| Crystal | System | Functional | Remark | Soft-mode frequency ωs in the a direction [1/cm] | Soft-mode frequency along the b axis [1/cm] | Soft-mode wavenumber along c [1/cm] | Fraction of the a-axis ionic permittivity due to the soft mode | Fraction of the b-axis ionic permittivity due to the soft mode | Proportion of the ionic dielectric response along c arising from the soft phonon |
|---|---|---|---|---|---|---|---|---|---|
| rutile-type TiO2 with 1 Er and 1 Ta substituted on the Ti sublattice per 16-formula-unit cell | lowest-energy arrangement identified, zero stress, space group Cm (No. 8), axes of the ideal rutile cell with a ≤ b | LDA | the same calculation in r2SCAN+rVV10 missed its lab check; the rutile cell can't hold a distortion that may lower it; functionals disagree on how polar it is; the cell is polar, so this may be a frozen ferroelectric's response; undoped rutile TiO2 comes out much too soft | 32 | 32 | 37 | 0.42 | 0.42 | 0.82 |